| Compound | Space group | Case | Method | Remark | Result |
|---|---|---|---|---|---|
| atomic Al incorporated interstitially in a-C:H ([H] = 36 at.%) | - | averaged over the lowest-energy site in each cell | r2SCAN meta-GGA | not checked against measurements; the glass is a bond-switching model; an electronic state is unsure; charge or spin leaves the guest in some cells | charge-state transition level (+1/0) referenced to the VBM 0.51 eV |
| the gas-phase reaction Al(EtCp)(CH3)2 → Al(cyclo[C(CH2CH2)CHCHCHCH])(CH3) + CH4 | - | - | PBE0-D3(BJ) | not checked against measurements | molar reaction enthalpy at 298 K 61.7 kJ/mol; entropy change of the reaction at 298 K and 1 bar 114 J/(mol K) |
| a-InGaZnO4 (cooling rate 3 K/ps) | - | O atom (bonded to 2 In, 1 Ga and 1 Zn; 2.53 Å from the defect) at interstitial H (charge -1; as H on metal; nearest metals Zn at 1.8 Å, In at 1.9 Å, Zn at 2.5 Å, In at 3.4 Å and Zn at 3.5 Å) | r2SCAN meta-GGA | not checked against measurements; a learned potential made the glass; usually not the lowest form at this charge; includes a lasting rearrangement of the glass; without the cell's charged background, about 0.2 eV higher per unit of positive charge; with the core hole its sign may differ | ΔE_B(O 1s, initial state) with respect to the pristine-film O average -0.05 eV; ΔE_B(O 1s, initial state) with respect to the same site in the defect-free cell -0.25 eV |
| gaseous Sc(MeCp)3 | - | - | PBE0-D3(BJ) | - | electric dipole moment 0.27 D; highest occupied molecular orbital energy -5.18 eV; calculated HOMO-LUMO gap 3.86 eV; ZPVE 880.9 kJ/mol; S° at 298 K 585 J/(mol K) |
| amorphous InGaZnO_x (In/Ga/Zn molar ratio 1/3/6) | - | O atom (neighbours Zn at 1.88 Å (which has 4 O), Zn at 1.94 Å (3 O), In at 2.11 Å (5 O), Zn at 2.41 Å (5 O); 3.21 Å from the defect) at an O vacancy (charge 0; the missing O was bonded to 1 Ga and 3 Zn; nearest metals Zn at 1.5 Å, Zn at 1.6 Å, Zn at 1.9 Å, Ga at 2.6 Å and Zn at 3.1 Å), 1 eV smearing, energy calibration from the experimental ZnO peak position | r2SCAN with a full core hole | such values missed their lab check; a learned potential made the glass; includes a lasting rearrangement of the glass | photon energy at which the O K-edge absorption cross section first reaches 0.25 Mb 531.58 eV; center of gravity of the O K-edge absorption from 528 to 548 eV 538.42 eV; X-ray absorption peak energy E_p (O K edge, 1st of 4 peaks) 533.7 eV; hν at the 2nd of 4 O K-edge absorption maxima 536.5 eV; O K-edge photoabsorption peak location (no. 3 of 4) 539.6 eV; location of the 4th of 4 maxima in the O K-edge absorption cross-section 544.9 eV |
| diamond cubic Si | Fd-3m | vacancy on Si's site, charge +2, no free-carrier scattering, 1e20 defects/cm³ | r2SCAN + T-matrix and Boltzmann transport | this method missed its lab check on dopants that give free carriers; the change in the bonds probably reaches beyond the atoms calculated; a lower structure may have been missed; this charge state may not be the stable one; rough, as an atom is too loosely held to be harmonic; sensitive to a small gap between the defect's levels | 200 K lattice thermal conductivity 67.0 W m-1 K-1; 400 K lattice thermal conductivity 42.3 W m-1 K-1; 600 K lattice thermal conductivity 31.9 W m-1 K-1 |
| isolated system of one neutral beryllium atom and one neutral zinc atom | - | most stable electronic state found, E = 0 for the dissociated atoms | scalar-relativistic r2SCAN | not checked against measurements | interaction potential at an internuclear distance of 0.8 Å 55.18 eV; interaction potential at an internuclear distance of 0.9 Å 35.60 eV; interaction potential at an internuclear distance of 1 Å 24.05 eV; interaction potential at an internuclear distance of 1.1 Å 16.78 eV; interaction potential at an internuclear distance of 1.2 Å 11.76 eV; interaction potential at an internuclear distance of 1.3 Å 8.248 eV |
| a-InZnO (In:Zn = 1:2) | - | O atom (bonded to 1 In and 2 Zn at 1.91 to 2.07 Å), defect-free quenched configuration #1 | r2SCAN with semicore states | such values missed their lab check; a learned potential made the glass | nuclear quadrupole coupling constant C_Q of ¹⁷O 3.74 MHz |
| bare Mo(110) | - | bis(tert-butylimido)bis(dimethylamido)molybdenum adsorbed on a full inhibitor layer of 3-hexyne (bound by hexyne → C6H9* + ½ H2; 3.3 per nm²), less one molecule per cell,, 1.54 nm² cell | rev-vdW-DF2//r2SCAN+rVV10 | not checked against measurements | adsorption energy for molecular (undissociated) adsorption, negative if favorable -0.79 eV |
| α-quartz silicon dioxide | - | tin-hydrogen pair (Sn(Si)–H(i)), charge 0, spin 1/2, about C1 symmetry, nucleus: O with 2 Si at 1.62 Å, 3.4 Å from the atom with the most spin | HSE06 hybrid DFT | - | oxygen-17 hyperfine interaction tensor eigenvalue closest to zero -6.16 MHz; principal component of A(¹⁷O) with the second-largest magnitude -6.18 MHz; ¹⁷O HFC principal value A_ii (greatest in magnitude) -10.1 MHz; core contribution to the ¹⁷O Fermi contact term 0.76 MHz |
| amorphous InGaZnO_x (In/Ga/Zn molar ratio 2/1/1) | - | In atom (bonded to 6 O; 3.75 Å from the defect) at an O vacancy (charge 0; the missing O was bonded to 2 In and 2 Zn; nearest metals In at 1.3 Å, In at 1.8 Å, Zn at 2.3 Å, Zn at 2.7 Å and Ga at 3.5 Å) | r2SCAN meta-GGA | such values missed their lab check, which had only other elements; a learned potential made the glass; includes a lasting rearrangement of the glass | ¹¹⁵In nuclear quadrupole coupling constant (C_Q) -304 MHz; η_Q 0.71 |
| a-GaZnO (Ga:Zn = 1:5) | - | O atom (neighbours Zn at 1.86 Å (which has 4 O), Zn at 1.90 Å (4 O), Zn at 1.93 Å (4 O); 2.78 Å from the defect) at an O vacancy holding one H (charge -1; as H on metal; the missing O was bonded to 4 Zn; nearest metals Zn at 1.8 Å, Zn at 1.8 Å, Zn at 2.2 Å, Zn at 2.7 Å and Zn at 3.3 Å) | HSE06 on r2SCAN geometries | such values missed their lab check; a learned potential made the glass; metals trap two of the electrons, and in HSE06 such forms are almost never as stable as charge +1 | nuclear quadrupole coupling constant C_Q of ¹⁷O 4.22 MHz; η_Q 0.43 |
| rock salt GaN with Li on 4.17% of the cation sites and Zr on 8.33% of the cation sites | - | stress-free, one quasi-random Ga42Zr4Li2N48 cell | DFT (PBEsol) | the same calculation in HSE06 missed its lab check | calculated VBM–CBM gap (counting any defect levels) 1.03 eV |
| self-trapped holes (a peroxide at charge +2) in amorphous In-Zn oxide (In:Zn = 1:3) | - | on atoms within a few Å of an O site at the top of the valence band, originally bonded to Zn at 1.98 Å, Zn at 1.98 Å, In at 2.07 Å, Zn at 2.14 Å, Fermi level at the conduction band minimum, against the perfect film | HSE06 hybrid DFT | a learned potential made the glass; not checked against measurements, and a related check on crystals missed; one site in one model | energy required to form the defect in charge state +2 2.62 eV |
| polar orthorhombic (Pca21) HfO2 with Sc on 18.8% of the cation sites and compensating vacancies on 4.69% of the O sites | - | stress-free, one quasi-random Hf26Sc6O61 cell | r2SCAN meta-GGA | the polar phase is strongly distorted; a more distorted form of the stress-free polar phase is lower | one third of the trace of the static dielectric tensor at fixed strain 25.2; low-frequency dielectric constant along [100], the long axis, at constant strain 20.4; clamped static relative permittivity along b 23.9; static dielectric constant along the polar c axis at fixed strain 31.4 |
| zinc(II) oxide (ZnO) | - | vanadium substitutional on zinc | DD-RSH-CAM | a further charge may be stable; this method missed its lab check | highest stable defect charge state 3 e; lowest stable defect charge state 0.00 e |
| H_ad on the (100) face of Ir | - | 1.7 H atoms per nm², energetically preferred site | RPBE on rescaled rev-vdW-DF2 geometries | the same calculation in rev-vdW-DF2 missed its lab check on pure metals; the real surface reconstructs, unlike this one; not fully relaxed | dissociative adsorption energy of gaseous H2 per H atom (negative for exothermic adsorption) -0.51 eV |
| atomic Br on the Si-terminated WSi2(112) surface (tetragonal phase) | - | - | r2SCAN+rVV10//rev-vdW-DF2 | the same calculation in rev-vdW-DF2 missed its lab check on binding energies | harmonic ΔG_ads at 200 °C, 10 Pa -2.44 eV; harmonic ΔG_ads at 300 °C, 10 Pa -2.24 eV; harmonic ΔG_ads at 400 °C, 10 Pa -2.04 eV |
| wurtzite-phase GaN in which 2.08% vacancies on the cation sublattice are compensated by 2.08% vacancies on the nitrogen sublattice | - | stress: 0, cell: Ga47N47, polarization reversal path: lowest found without constraints, formula units switched: 48 | HSE06 on r2SCAN+rVV10 geometries | - | calculated VBM–CBM gap (at the transition state) 1.92 eV |
| SiH4* + F* → SiH3* + HF* on Si-terminated C54-TiSi2(111) | - | - | rev-vdW-DF2 | this method missed its lab check; a pose with a barely broken bond is lower; the barrier may be far too high, as the path may not begin at the reactant's lowest pose | E_a relative to separately adsorbed reactants 1.38 eV |
| gaseous Ir(O)H⁺ | - | cation of: hydridooxoiridium | ωB97M-V//ωB97X-D3(BJ) | - | multiplicity of the electronic ground state 4 |
| gaseous MeNH2 | - | name: methylamine | B2GP-PLYP-D3(BJ)//ωB97X-D3(BJ) | - | first vertical ionization energy 9.65 eV; adiabatic ionization potential 8.90 eV |
| Na-B co-doped wurtzite ZnO with 4.17% Na and 4.17% B on the cation sites | - | zero stress, single Zn44Na2B2O48 SQS, monodomain state | DFT (PBEsol) | the same calculation in r2SCAN+rVV10 missed its lab check | piezoelectric coefficient d33 10.9 pm/V; piezoelectric coefficient d31 -5.5 pm/V; piezoelectric coefficient d15 -13.0 pm/V; effective piezoelectric coefficient d33,f of a clamped film along c 5.48 pm/V |
| the reaction C2H5* + O* → CH3CH* + OH* on Cu(111) | - | - | RPBE//rev-vdW-DF2 | not checked against measurements | reaction energy E_rxn, non-interacting separate adsorbates 0.16 eV |
| the gas-phase protolysis TiCl4 + (CH3)2NNH2 → Ti(CH3N(CH3)NH)Cl3 + HCl | - | - | transition-state theory with Eckart tunneling on ωB97M-V//ωB97X-D3(BJ) | this method missed its lab check on rates | log₁₀ reaction probability per collision (100 °C, high-pressure limit) -7.2; log₁₀ reaction probability per collision (200 °C, high-pressure limit) -6.9; log₁₀ reaction probability per collision (300 °C, high-pressure limit) -6.6; log₁₀ reaction probability per collision (400 °C, high-pressure limit) -6.4 |
| monoclinic (P21/c) ZrO2 with Y on 12.5% of the cation sites and compensating vacancies on 3.12% of the O sites, with the dopants filling adjacent cation planes in turn, normal to the polar phase's b axis | - | stress-free, Zr28Y4O62 cell | DFT-LDA | not checked against measurements; the polar phase is strongly distorted | energy referenced to the polar Pca21 structure -2.2 meV per formula unit |
| ordered Sc0.125Al0.875N | Cm, monoclinic | hydrogen substitutional on nitrogen (H(N)), at the 4b lattice site of an ordered alloy, surrounded by 3 aluminum and 1 scandium atoms averaging 1.91 Å from the site | r2SCAN with HSE06 band edges | such peaks were too low in GaN | free-to-bound emission peak (radiative hole capture, initial q = +1) 1.68 eV |
| amorphous InGaZnO_x (In/Ga/Zn molar ratio 4/1/1) | - | O atom (bonded to 2 In and 1 Ga at 1.83 to 2.16 Å), defect-free quenched configuration #3 | HSE06 on r2SCAN geometries | such values missed their lab check; a learned potential made the glass | nuclear quadrupole coupling constant C_Q of ¹⁷O 4.56 MHz |
| SiF4 adsorbed on amorphous Al2O3 with 7.2 F per nm² | - | coverage 0.90 per nm², reacted: split into SiF3 (on Al, F and O) and F (on Al), 1 Si-F bond opened | RPBE-D3//r2SCAN+rVV10 | not checked against measurements; one small patch, and a learned potential made the glass; the surface is metastable, as it has a lower form; other products may be lower | ΔE_ads, reactive, from the gas phase (exothermic < 0) -1.05 eV |
| diffusion of the Co self-interstitial in bulk B20 CoSi | - | - | rev-vdW-DF2 | the same calculation in r2SCAN missed its lab check; not relaxed in its magnetic state | diffusion barrier 1.22 eV |
| Ru(0001) (clean surface) | - | reaction HfCl4 → HfCl3* + Cl* at a full inhibitor layer of butanethiol (bound by BuSH → C4H9S* + ½ H2; 5.7 per nm²), 1.57 nm² surface unit cell, gas-phase pressure of 10 Pa | transition-state theory on rev-vdW-DF2//r2SCAN+rVV10 | not checked against measurements; from a constrained structure, not a true saddle; the inhibitors move aside, over an unknown barrier; the product can fall back, so it assumes a further step that takes 1 s; the top may be a constrained point on the way into the layer; with estimated vibrations | log10 of the site-normalised net rate (s⁻¹) at 150 °C, parallel reactions not considered -28.0; log10 of the site-normalised net rate (s⁻¹) at 250 °C, parallel reactions not considered -25.2; log10 of the site-normalised net rate (s⁻¹) at 350 °C, parallel reactions not considered -23.2 |
| polar orthorhombic (Pca21) Hf0.5Zr0.5O2 with Ga on 3.12% of the cation sites and Ta on 3.12% of the cation sites | - | zero external stress, single Hf15Zr15GaTaO64 SQS cell, concerted ferroelectric switching via tetragonal geometry | r2SCAN meta-GGA | the same calculation in r2SCAN+rVV10 missed its lab check; real films switch at far lower fields | intrinsic coercive field from max. dE/dP along the path, forward switching 10.7 MV/cm; intrinsic coercive field from the maximum slope of the switching path, backward 10.7 MV/cm |